Computed values

Crystal & Symmetry & System & Functional & Remark & Electron affinity [eV] & observed \\
\hline
monoclinic HgCsFCl2 (010) surface & No. 11 & 6.7 Å film & optB88-vdW & doubtful: the cells may differ in a second way, such as a distortion that only some of them made, so their differences needn't come from the stated change & 3.46 & - \\
hexagonal rubidium nickel tribromide (RbNiBr3) & No. 194 & (11-20) slab, 14.5 Å film & HSE06 & not the ground state & 3.64 & - \\
Mg3Hf2TiN6 & C2/m & (100) surface, 13.2 Å film & r²SCAN+D3(BJ)+SOC & - & 2.75 & - \\
orthorhombic copper indium disulfide (CuInS2) & No. 62 & (110) slab, 9.2 Å film & r2SCAN & - & 4.72 & CuInS2 (chalcopyrite, I-42d): electron affinity = 4.04 eV \\
rhombohedral silver gallium ditelluride (AgGaTe2) & No. 160 & (11-20) slab, 4.4 Å film & rMS-RPBEl & - & 3.53 & - \\
monoclinic Mo2TiS3Se3 & No. 8 & two-dimensional structure, 1 layer & rVV10 & doubtful & 5.73 & - \\
monoclinic Ti2ScKO6 (001) surface & No. 15 & 5.9 Å film & HISS & - & 1.35 & - \\
rhombohedral Mn2MgF6 (0001) surface & No. 148 & 5.1 Å film & HSE12 & - & 2.26 & - \\
GaAl3As2Sb2 & P3m1 & (11-20) surface, 10.4 Å film & PBEsol & - & 4.02 & - \\
monoclinic ordered Sc0.5Ga0.5N (010) surface & No. 12 & 7.7 Å film & HSE06 & doubtful: the cell's symmetry or starting geometry may have kept it from a lower structure & 3.20 & - \\
monoclinic NbBa2N3 (001) surface & No. 15 & 6.6 Å film & HSE06 & - & 1.37 & - \\
trigonal LaLi2NaP2 (11-20) surface & No. 164 & 10.7 Å film & r²SCAN+SOC & - & 2.58 & - \\